DFT results

ordered Cd0.8Hg0.2S0.6Se0.4 (Cm, monoclinic), cadmium-site copper (CuCd) (next to 4 Se), sublattice concentration 1/12 | hybrid DFT (HSE06) (remark: doubtful) | total magnetic moment per cell: 0.000 μ_B | largest atomic spin magnetic moment: 0.000 μ_B
HgSnBi2 (Fm-3m, cubic), (1 1 0) facet, 8.1-Å-thick slab | DFT (r2SCAN) | surface energy: 0.22 J m-2
Föppl-structure dilithium peroxide, lithium-site lead (PbLi) (site 1 of 2), sublattice concentration 1/36 | WC (remark: doubtful: it includes the strain energy of another functional's geometry) | substitutional energy: 5.09 eV
FrRb2Ag3Sb2 (R-3m), neutral Fr vacancy, 32-atom cell, from the pure elements | AM05 (remark: doubtful: it includes the strain energy of another functional's geometry) | formation energy: 1.71 eV
ordered In0.5Al0.5P0.5Sb0.5 (P3m1, trigonal), (11-20) facet, 6.4-Å-thick slab | vdW-DF2 | calculated bandgap energy: 0.86 eV
Ni2Cu2Al3 (R3m, rhombohedral), (11-20) facet, 6.7-Å-thick slab | r²SCAN+rVV10 | work function: 4.39 eV
ZrSnS3Se (C2/m, monoclinic), tin-site antimony (SbSn) (next to 4 S and 2 Se), sublattice concentration 1/4 | mBEEF (remark: doubtful: it includes the strain energy of another functional's geometry) | substitutional energy: 0.50 eV
silicon(IV) selenide (SiSe2) (P2_1/c, monoclinic) | rev-vdW-DF2 | calculated maximum gap around the Fermi energy: 2.100 eV | calculated HOMO-LUMO gap: 2.100 eV [experiment: SiSe2 (phase not stated): band gap 2.4 eV]